compound, symmetry, case, theory, remark, surface energy referenced to the bulk and molecular H2 [J/m2]
hexagonal-diamond Ge, P63/mmc, "(11-20) surface, 10.0 Å film, hydrogen-capped", PBEsol, -, 0.370
diamond cubic silicon, "Fd-3m, no. 227", "(0 0 1) facet, 6.8 Å film, hydrogen-capped", r2SCAN, -, 0.511
zinc-blende SiGe, -, "(1 1 0) facet, 7.9 Å film, hydrogen-capped", PBE, -, 0.229
3C-silicon carbide, -, "(1 1 0) facet, 4.6 Å film, hydrogen-capped", WC, doubtful: it includes the strain energy of another functional's geometry, -0.037